DFT results

PBEsol gives In4Sn5 (C2/m) a theoretical band-gap energy of 0.00 eV.
HSE06 predicts that monoclinic Ag2HgGeSe3Te (Cm) has a theoretical band-gap energy of 0.38 eV.
HISS gives a monoclinic YSbS3(010) slab (P21/m) (film thickness 10.1 Å) a theoretical band-gap energy of 2.35 eV.
HSEsol predicts that a (110)-oriented slab of RhCu4Al5 (thickness ≈ 9 Å, indexed as {310} in the underlying cubic cell, Ag substituted for the outermost Cu) has a theoretical band-gap energy of 0.00 eV.